Calculated properties

SCAN+rVV10 run on A15 Nb3Rh finished: formation energy = -0.37 eV per atom
r²SCAN run on tetragonal TaNbGe [I4mm, no. 107] finished: formation energy = -0.24 eV per atom
AM05 run on rhombohedral ordered In0.25Al0.75As0.5Sb0.5 [R3m, no. 160] finished: formation energy = -0.18 eV per atom
PBEsol+D3(BJ) run on HgSe [P42/mnm] finished: formation energy = -0.09 eV per atom; vs experiment: HgSe (F-43m): formation enthalpy -10.35 kcal/mol (298 K)
r²SCAN run on Al4NPSb2 [Pm] finished: formation energy = -0.42 eV per atom
rev-vdW-DF2 run on tetragonal CuAl2Se4 [P-42m, no. 111] (remark: doubtful: it includes the strain energy of another functional's geometry) finished: formation energy = -0.63 eV per atom
HSE run on MoTa2VC3 [R3m] finished: formation energy = -0.51 eV per atom
r²SCAN run on tetragonal MgAg2SnS4 [P-42m, no. 111] finished: formation energy = -0.67 eV per atom